Calculated properties

Task: estimate the ωB97M-V//ωB97X-D3(BJ) result for MoCl2(OH)⁻(g) → MoCl2(g) + OH⁻(g) (remark: not checked against measurements).
Answer: dissociation energy at 0 K 4.39 eV

Q: What does ωB97M-V//ωB97X-D3(BJ) give for the gas-phase dissociation MoHF5⁻ → MoHF4 + F⁻ (remark: not checked against measurements)?
A: The dissociation energy at 0 K is 3.77 eV.